Computed values

crystal  space group  case  theory  remark  result
perovskite CaTiO3 with 1 Na for Ca and 1 F for O in 8 formula units  -  lowest arrangement found, stress-free, space group Pm, pseudocubic axes a ≤ b ≤ c  LDA  not checked against measurements; the perovskite cell's tilts and polarity may come from its cation order; the cell is polar, so this may be a frozen ferroelectric's response; includes local shifts around the defects  polarization P from ionic displacements and formal charges 10.4 μC/cm²
rearranged form of amorphous Al2O3 with OH, after replacing 5.4 OH per nm² by Cl  -  reaction OH(surface) + HCl(g) → Cl(surface) + H2O(g), 1.11 nm² cell  RPBE//r2SCAN+rVV10  not checked against measurements; a rebuilt layer, which a real surface needn't reach; one patch of a glass that a learned potential made  avg. reaction energy, initial coverage 3.6 nm⁻², final coverage as stated 0.19 eV
alpha-quartz silicon(IV) oxide  P3221  magnesium–phosphorus complex (Mg_{Si}–P_{Si}), net spin 1 μB at charge +2 and 0 μB at charge +1  DD-r2SCAN  it has rearranged away from the named sites; such values missed their lab check  Franck–Condon relaxation energy in charge state +2 after a vertical transition from charge state +1 1.68 eV; Huang–Rhys factor for lattice relaxation after the charge-state change +1 → +2, evaluated in charge state +2 47; accepting-mode phonon energy ħΩ for charge state +2, along the +2/+1 configuration coordinate 30 meV; Franck–Condon relaxation energy in charge state +1 after a vertical transition from charge state +2 1.81 eV; Huang–Rhys factor for lattice relaxation after the charge-state change +2 → +1, evaluated in charge state +1 47; accepting-mode phonon energy ħΩ for charge state +1, along the +2/+1 configuration coordinate 33 meV
reaction Co(CH2CHCH2)(CO)3* + O* → Co(CO)3* + CH2CHCH2O* on the Co(0001) surface  -  -  rev-vdW-DF2  this method missed its lab check; a ligand is bound by another atom than usual; only an estimate, as no saddle converged  energy barrier measured from the isolated adsorbed reactants 1.52 eV
pristine Mo(110)  -  C atom (bonded to 3 H and N; one of 4 alike) of intact adsorbed SiMe2(NMe2)2, coverage 0.89 per nm²  PBEsol ΔSCF on r2SCAN+rVV10 geometries  not checked against measurements; at best metastable, as a reacted form is lower  work-function-corrected C 1s BE shift (adsorbate-free surface Φ added) relative to C bonded to 3 H and N in gas-phase Me2Si(NMe2)2 -0.35 eV
TiN(111) with a full layer of F in place of the next N layer, with adsorbed O2  -  coverage 1.08 per nm², intact  r2SCAN+rVV10  an idealized termination; a bond of the surface opens  total Bader charge summed over the adsorbate atoms, net of nuclear charge -1.21 e; work function shift upon adsorption 0.82 eV; absolute value of the Hirshfeld magnetic moment on the adsorbate 0.00 μ_B
silicon carbodiimide nitride  Aea2  vanadium on the silicon site  G0W0@r2SCAN + r2SCAN relaxation energies  less sure for a partly filled d or f shell; the host's gap may be too narrow; not converged with the cell's size; not checked against measurements  ε(+/0) − Ev 2.17 eV
a-HfO2/a-SiO2 between TiN(001) electrodes with 1.7 extra O atoms per nm²  -  Ti atom (bonded to 5 N at 2.05 to 2.13 Å; 2.2 Å from the defect's centre; 4.2 Å into the electrode from the electrode's outer plane against the amorphous HfO2) at an N vacancy (4.2 Å into the electrode from the electrode's outer plane against the amorphous HfO2) in a stack  PBEsol ΔSCF on r2SCAN geometries  atoms' shifts narrowly missed their lab check; one small model of the interface; the stack has a lower, rebuilt form  ΔEB(Ti 2p) relative to the same atom in the defect-free system -0.29 eV; Ti 2p initial-state shift referenced to the same atom without the defect -0.33 eV; core-hole screening contribution to the Ti 2p shift with respect to the same atom in the absence of the defect 0.04 eV
SiH2Cl adsorption on CoSi(100) terminated by both Co and Si, bearing 1.9 preadsorbed ethylcyclopentadienyl ligands per nm²  -  1.56 nm² cell  rev-vdW-DF2  this method missed its lab check on clean surfaces  formation energy relative to SiH4(g), HCl(g) and H2(g) -2.16 eV
single Nb atom on suspended single-layer 1T-SnS2 with one V_S in the top face  -  where it lands from below  r2SCAN+rVV10  -  Bader charge of Nb 1.50 e; site-projected moment of Nb (Hirshfeld scheme) 0.64 μ_B; net spin moment 1 μ_B; nearest-neighbour Nb–S distance 2.29 Å; nearest-neighbour Nb–Sn distance 2.75 Å
freestanding (-111)-oriented monoclinic ZrO2 (P21/c) thin film with a thickness of 6 cation layers  -  with 2 H2O taken up on each face, doped with 2 La for Zr and 1 O vacancy per 44 Å² cell, dopants in the middle layers  one-shot HSE06 on r2SCAN+rVV10 orbitals and geometries  not checked against measurements; sensitive to the arrangement of H; the k-mesh can miss a band edge  ionization energy of the surface with the higher vacuum level 7.46 eV; ionization energy of the surface with the lower vacuum level 7.15 eV; electron affinity (E_vac − EC), higher-E_vac face 2.53 eV; χ (surface with lower E_vac) 2.22 eV; calculated band gap Eg (counting any surface states) 4.93 eV
pristine Cu(111)  -  O atom (in NO2; bonded to N, and to Cu of the surface; one of 2 alike) of reacted HNO3 (split into NO2 (on Cu) and OH (on Cu)), coverage 1.14 per nm²  RPBE ΔSCF on r2SCAN+rVV10 geometries  other products may be lower  O 1s core-level binding energy (CLBE, Fermi-level reference, aligned to one measured peak) 531.54 eV
clean AlN(000-1)-(2×2) surface with Al adatoms  -  reaction C3H8(g) → CH(CH3)2* + H* (dissociative adsorption; CH(CH3)2 goes to the Al adatom and H to the N rest atom) at an adatom and the nearest rest atom (bare Al and bare N), 1.00 nm² cell  r2SCAN+rVV10  not checked against measurements  ΔE_ads before reaction (negative if bound) -0.67 eV; E_rxn (product vs. separated reactants) -2.30 eV
wurtzite gallium mononitride  P63mc  silicon–zinc complex (Si_{Ga}–Zn_{Ga}), charge 0, C1 symmetry, local vibrational mode: the 7th highest of 8, in a phonon gap  r²SCAN  its lab check passed, but had no case like this  harmonic wavenumber 397 cm⁻¹; harmonic LVM frequency ω with ³⁰Si instead of ²⁸Si as the defect Si atom 391 cm⁻¹
amorphous oxide with a metal composition of In:Ga:Zn = 1:3:6  -  Zn atom (neighbours O at 1.94, 1.96, 2.03 and 2.08 Å; nearest metal Zn at 2.90 Å; 4.67 Å from the defect) at an O vacancy holding one H (charge 0; as H on metal; the missing O was bonded to 3 In and 1 Zn; nearest metals Zn at 2.3 Å, In at 2.3 Å, In at 2.3 Å, In at 2.6 Å and In at 3.0 Å)  r²SCAN  not checked against measurements; a learned potential made the glass; it may ionize in a larger cell; the isotropic part lacks core polarization; this form is never the stable one in HSE06  ⁶⁷Zn isotropic hyperfine parameter A_iso 47.7 MHz; smallest-magnitude principal component of the zinc-67 hyperfine interaction 46.5 MHz; principal ⁶⁷Zn hyperfine coupling constant of intermediate magnitude 47.1 MHz; largest-magnitude principal component of the zinc-67 hyperfine interaction 49.4 MHz
gallium dangling bond back-bonded to three nitrogen atoms near the interface of SiO2 on polar GaN faces  -  0.7 Å into the GaN from interface 1, the Ga face, (0001), of GaN against SiO2, total charge 0, reaction: among the atoms of Ga-H + H2O, a step that breaks Ga-H and O-H and forms Ga-O, Ga-H and H-H  r²SCAN  one path at one site in one model; not checked against measurements  E_rel of the initial state (ref. charge-neutral passivated site alone and free H2O) -1.48 eV; ΔE of the final state (reference: passivated site alone at q = 0 and free H2O) -0.56 eV
reaction Si3H8* → SiH3SiH2* + SiH3* on Si-terminated NiSi2(111) whose surface already holds 1.7 PF3 per nm²  -  1.15 nm² cell  rev-vdW-DF2  this method missed its lab check on clean surfaces' barriers; an adsorbed state may be short-lived; only an estimate, as no saddle converged  reverse activation barrier from the separately adsorbed products 1.93 eV
Ta(110) with one top-layer Ta atom replaced by Zr  -  -  r2SCAN+rVV10 on rescaled rev-vdW-DF2 geometries  the same calculation in rev-vdW-DF2 missed its lab check on pure metals  E_sub (Zr replacing Ta, solid Zr and Ta as references) -0.44 eV; ΔE_seg (this site minus the equivalent site at 4.6 Å depth) -1.00 eV
SiOCN (amorphous, 11 at% H, model formula Si40O40N18C10H14)  -  reaction Si-C + H2S → Si-SH + H-C of one molecule with one Si-C bond, at one 2.03 Å bond picked for a low transition state, with the attacked Si bonded to 1 O, 1 N and 2 C, and the leaving C to 4 Si at angles of 99°, 115° and 116° to the bond  r2SCAN+rVV10  not checked against measurements; the glass is a bond-switching model  pre-reactive complex energy relative to the separated reactants (free molecule and empty glass) -0.57 eV
a single Ag adatom on Si(111), with one Cl on each top Si atom  -  -  GGA-PBEsol  the same calculation in r2SCAN+rVV10 missed its lab check on metal adatoms  Eb of the adatom relative to the free atom (negative = bound) -1.268 eV
an O vacancy with 2 N in place of 2 O beside it near the interface of amorphous Al2O3 on β-Ga2O3(-201)  -  1.1 Å into the amorphous Al2O3 from interface 1  r²SCAN  one site in one model; shallow levels aren't counted; involves a charge at which two N have bonded as N2 or its anion; the defect moves or rebonds away from this site; includes a wider rearrangement of the stack  thermodynamically stable charge state with Fermi level at the valence band edge of β-Ga2O3 2 e; favored defect charge state with the Fermi level at EC of β-Ga2O3 0.00 e
fluorinated m-ZrO2(-111), F areal density 18.0 × 10¹⁴ cm⁻²  -  reaction Zr(CH3)3* + F* → Zr vacancy + ZrF(CH3)3(g) at a top Zr atom (originally bonded to 6 F; already out on the surface, 6.4 Å from its lattice site), in a rebuilt form of the surface, 1.33 nm² cell  HSE06-D3(BJ)//r2SCAN+rVV10  not checked against measurements; the last uptake includes an O atom's return to its site; the surface has many rebuilt forms, and lower ones may exist; the surface is metastable, as it has a lower form  energy required for desorption of the etch product 2.32 eV
amorphous In-Ga-O with In:Ga = 1:5  -  O atom (bonded to 3 Ga; 3.19 Å from the defect) at an O vacancy holding two H (charge +2; as one H on metal and a hydroxyl; the missing O was bonded to 3 Ga; nearest metals Ga at 1.8 Å, Ga at 2.1 Å, Ga at 2.1 Å, Ga at 3.1 Å and Ga at 3.6 Å)  r²SCAN  such values missed their lab check; a learned potential made the glass  C_Q (e²qQ/h) of ¹⁷O 5.72 MHz; asymmetry ηQ of the quadrupole coupling tensor 0.07
individual Hf atom on an uncovered NiAl(110) substrate  -  -  r2SCAN+rVV10  -  shortest interatomic distance to Ni at the top of the lowest hopping barrier 2.20 Å; height h at the TS of the most favorable hop, above the top atom of the clean surface 1.72 Å; Bader charge at the transition state for the most favourable hop 0.85 e; magnitude of the adatom's Hirshfeld magnetic moment (spin only) at the easiest hop's transition state 0.69 μ_B